Calculated properties

TaNbSi2N6 [P21/c] was studied in DFT (r2SCAN), where its net magnetic moment equals 0.0 μB per atom. Within HSE06+D3, BN [R3m, rhombohedral] is found to have a net magnetic moment of 0.0 μB per atom. Within DFT (r2SCAN), Ti3InN3 [P4/nmm, tetragonal] is found to have a net magnetic moment of 0.0 μB per atom. SnAgF6 [P-1, triclinic] was studied in DFT (r2SCAN), where its net magnetic moment equals 0.0 μB per atom.